Formula; Symmetry; Method; Energy of formation [eV/atom]
CsZnInP2; #12; r2SCAN; -0.46
Ag2Ga3Sn3; C222; r2SCAN; 0.21
FeNi5W2; #139; MACE-MPA-0 (machine-learned potential); 0.05
GaB4As4Sb; #82; PBEsol; 0.07